DFT results

Within PBEsol+U, GaVO4 in Cmcm is found to have a direction-averaged hole mass mh (harmonic mean) of 1.762 m₀, a GH of 58.29 GPa, a VRH Young's modulus of 147.2 GPa, a highest Γ-point phonon frequency of the simulation cell of 942.9 cm^-1, a Poisson's ratio νH in the Hill approximation of 0.262 and a speed of sound (longitudinal, polycrystalline) of 6.384 km s⁻¹.